Computed values

[r2SCAN on HSE06 geometries] alpha-quartz silicon dioxide, As_Si-Ge_Si pair, charge 0, spin 1/2, about C1 symmetry, nucleus: O with 1 Ge at 1.75 Å and 1 As at 1.86 Å, 1.86 Å from the atom with the most spin (remark: this charge is never the stable one): ¹⁷O quadrupolar coupling constant CQ = 6.72 MHz, spin-up minus spin-down electron count in the atom's Voronoi cell = 0.289 electrons